{"formula": "monoclinic Cr₂ScTe₄", "sg": "C2/m", "case": "(001) slab, film thickness 12.2 Å", "xc": "PBEsol+DMFT", "maximum long-time d-shell magnetic moment in the paramagnetic phase [μB]": 4.361, "largest instantaneous d-shell magnetic moment [μB]": 4.441}
{"formula": "orthorhombic CuPd₂Zr", "sg": "Pmmn", "case": "(100) slab, film thickness 9.1 Å", "xc": "HLE17", "electron work function [eV]": 4.6}
{"formula": "triclinic MnRbO₂", "sg": "P-1", "xc": "rev-vdW-DF2+U", "remark": "not the ground state", "largest on-site spin moment [μB]": 3.840}
{"formula": "Ta8Ir", "sg": "I4/mmm", "case": "neutral Ta vacancy (8-fold site), 27-atom cell, Ta-rich", "xc": "DFT-PBEsol", "ΔE_f [eV]": 3.1}
{"formula": "cabriite (SnCuPd₂)", "xc": "MS1", "DOS within ~0.4 eV of E_F [states/eV per atom]": 0.448}
{"formula": "monoclinic Bi₂BaO₄", "sg": "C2/m", "case": "free-standing 2D crystal, number of layers: 1", "xc": "HISS+SOC", "calculated smallest direct gap [eV]": 4.642}
{"formula": "tetragonal Zn₂RhY₃", "sg": "P4/mmm", "case": "platinum-on-rhodium substitution (Pt_Rh), on 1 of 4 sublattice sites", "xc": "DFT-PBEsol", "DOS within ~0.4 eV of E_F [states/eV per atom]": 0.694}
{"formula": "LaSc2NO2", "sg": "P-3m1", "xc": "DFT-PBEsol", "remark": "without LO-TO splitting", "highest Γ-point phonon frequency [cm⁻¹]": 548}
{"formula": "monoclinic MoB", "sg": "C2/c", "case": "gold-on-molybdenum substitution (Au_Mo), on 1 of 14 sublattice sites", "xc": "r²SCAN-L", "remark": "doubtful: it includes the strain energy of another functional's geometry", "substitution energy E_sub [eV]": 3.7}
{"formula": "trigonal Ga₄In₂P₃Sb₃", "sg": "P3m1", "case": "neutral phosphorus-site vacancy (V_P) (next to 1 Ga and 3 In), 48-atom host supercell, chemical potentials taken from the elemental phases", "xc": "DFT (LDA)", "remark": "doubtful: it includes the strain energy of another functional's geometry", "ΔE_f [eV]": 2.5}
{"formula": "trigonal CoAs₂O₆", "sg": "P-31m", "case": "(11-20) slab, film thickness 7.2 Å", "xc": "hybrid DFT (HSE06)", "remark": "not the ground state", "surface energy γ [J m-2]": 1.3}
{"formula": "CuIr₂Nb", "case": "thin (100)-oriented layer, t_film ≈ 8 Å, surface ∥ parent {110}_tet", "xc": "hybrid DFT (HSE06)", "calculated E_g [eV]": 0.0}
{"formula": "hexagonal RuWHfC", "sg": "P-6m2", "case": "neutral carbon interstitial (Cᵢ), 32-atom supercell", "xc": "hybrid DFT (HSE06)", "DOS within ~0.4 eV of E_F [states/eV per atom]": 0.387}
{"formula": "TlLi₂Cl₃", "case": "thin (010)-oriented layer, approximately 8 Å thick, indexed in the ordered unit cell, with Cs on the outermost Tl sites", "xc": "HISS+SOC", "calculated smallest direct gap [eV]": 5.506}
{"formula": "cubic Al₃Ti", "case": "molybdenum-on-aluminum substitution (Mo_Al), on 1 of 24 sublattice sites", "xc": "DFT (r2SCAN)", "substitution energy E_sub [eV]": -0.1}
{"formula": "Ti2NbPd8", "sg": "P-1", "case": "Cu substituting for Pd (site 1 of 4), 1 in 24", "xc": "DFT (r2SCAN)", "substitution energy E_sub [eV]": 0.7}